Computed values

Compound & Case & Method & Remark & Result \\
\hline
amorphous indium gallium oxide with an atomic In:Ga ratio of 2:1 & O atom (bonded to 4 In; 2.92 Å from the defect) at interstitial H (charge +1; as a hydroxyl; nearest metals In at 2.6 Å, In at 2.8 Å, In at 2.8 Å, Ga at 3.3 Å and In at 3.6 Å) & HSE06 on r2SCAN geometries & such values missed their lab check; a learned potential made the glass & ¹⁷O quadrupolar coupling constant C_Q 1.55 MHz \\
gaseous AlFBr & name: bromofluoroaluminium & G0W0@ωB97X-D3(BJ)//ωB97X-D3(BJ) & not checked against measurements & ionisation energy of occupied level 7, counted from the highest, degenerate levels grouped 24.3 eV; ionisation energy of occupied level 8, counted from the highest, degenerate levels grouped 36.2 eV \\
Nb diffusion along the coincidence interface of Cu(111) with β-Si3N4(0001) & matched at 9:1 surface cells, rotated by 0°, Si3N4 strained by -0.3% and -0.3% & RPBE & the same calculation in r2SCAN missed its lab check; an idealized interface & E_m of the substitutional Nb–Cu vacancy pair along [1̄01] 1.26 eV; E_m of the substitutional Nb–Cu vacancy pair along [12̄1] 1.26 eV \\
Ge(100)-p(2×2) + 4.7 I/nm², adsorbed on the bare buckled-dimer surface & removal of one surface atom as GeI4(g), 1.28 nm² surface cell & rev-vdW-DF2//r2SCAN+rVV10 & not checked against measurements; an upper bound & energy cost of removal at the easiest site found, with any ligands abstracted from the surface 4.56 eV \\
β-Si₃N₄(0001) surface terminated with 6.0 NH₂ and 6.0 NH per nm² & loss peak (mostly the N-H stretch of hydrogen-bonded NH2 bonded to Hf and Si) in the infrared difference spectrum (after less before, reacting groups only, field normal to the surface, 20 cm-1 line width) of the step N-HfCl3* + NH3 → N-HfCl2(NH2)* + HCl (earlier: HfCl4 binds at N-H and loses Cl as HCl), cell area 1.5 nm² & r2SCAN+rVV10 & such values missed their lab check in r2SCAN+rVV10; the product may have lower forms & harmonic frequency ω 3320 cm-1 \\
interstitial H in amorphous In-Sn-Zn oxide (In:Sn:Zn = 1:1:1) & mean over 3 sites with 1 In + 2 Zn around the hydroxyl's O, Fermi level at the conduction band minimum, against ½H2 & DFT-HSE06 & a learned potential made the glass; not checked against measurements & E^f (q = +1) -1.07 eV \\
NH₃-mediated Mo–O bond scission in the MoO₃ model cluster MoO₂(OH)-OMoO₂OH in water & pathway with the entering group first bound to the metal, at 1 M etchant with 3 more explicit waters & LC-ωPBE-D3(BJ)/SMD//B3LYP-D4 & this method missed its lab check; includes the metal's uptake of water; the metal may hold too few waters; forms with a further bridge, which can be much lower, were left out & ΔG at 25 °C from the separated reactants to the first transition state (Mo–N bond formation with hydrogen transfer) 16.2 kJ mol⁻¹; ΔG of the intermediate vs. separated reactants (bond intact, new ligand other than H2O on the metal, 25 °C) -35.7 kJ mol⁻¹; product-complex free energy at 25 °C, referenced to the free reactants -12.4 kJ mol⁻¹ \\
hydroxylated (1̄11) face of monoclinic-phase HfO₂ bearing 2.3 terminal and 2.3 bridging OH groups per square nanometer & O atom (in C3NiO3; bonded to C; one of 3 alike) of the adsorbed product of the step Ni(CO)4 → Ni(CO)3* + CO, surface coverage 0.76 nm⁻² & r2SCAN ΔSCF on r2SCAN+rVV10 geometries & not checked against measurements; the product may have lower forms; less sure, as electrons probably drifted into a level that the hole pulls down & O 1s binding energy minus that of O bonded to C in gaseous Ni(CO)₄ -1.61 eV; O 1s BE shift due to final-state effects, referenced to O bound to C in Ni(CO)₄ vapor -1.19 eV \\
Cl-terminated Si(100)-(2×1) (one Cl per dimer atom) & F atom (bonded to Si of the surface; 2.0 Å below the adsorbate-free surface's top heavy atom) of reacted SF4 (split into F2S (with no bond to the surface) and 2 × F (on Si)), surface coverage 0.85 nm⁻² & HSE06 ΔSCF on r2SCAN+rVV10 geometries & not checked against measurements; other products may be lower & F 1s chemical shift referenced to gas-phase SF₄, mean of 4 F bonded to S -2.87 eV \\
amorphous In-Ga-Zn-O (In:Ga:Zn = 4:1:1) & O atom (neighbours In at 2.12 Å (which has 6 O), In at 2.16 Å (6 O), In at 2.17 Å (6 O), In at 2.26 Å (5 O)), melt-quench model no. 5, without defects, 1 eV smearing, energy calibration from the experimental ZnO peak position & LAK with a full core hole on r2SCAN geometries & such values missed their lab check; a learned potential made the glass & E_onset (O K-edge, σ = 0.25 Mb) 531.68 eV; center of mass of the O K-edge XAS spectrum between 528 and 548 eV 538.10 eV; oxygen K-edge absorption peak energy (1st of 2 peaks) 533.2 eV; position of the 2nd of 2 oxygen K-edge absorption peaks 538.4 eV \\
Ir(C₂H₄) adsorbed on Ir(111) with an N precoverage of 5.8 nm⁻² & surface cell area 1.03 nm² & optB88-vdW//rev-vdW-DF2 & the same calculation in rev-vdW-DF2 missed its lab check on clean surfaces & formation energy relative to Ir(s), CH₄(g) and H₂(g) 2.48 eV; shift in adsorption energy vs. the clean surface (positive if weaker) 0.44 eV \\
near-interfacial V_O in an amorphous La₂O₃/HfO₂ bilayer, both layers amorphous & 1.3 Å from interface 1 in a-HfO₂, coordinated by 3 Hf and 1 La, E_F at the a-La₂O₃ VBM, chemical potential referenced to O₂ molecules & DFT-r2SCAN & one site in one model; a nearby site is lower; a lower state of another sort isn't counted; includes a wider rearrangement of the stack; not checked against measurements & defect formation energy E_f for q = +1 3.98 eV \\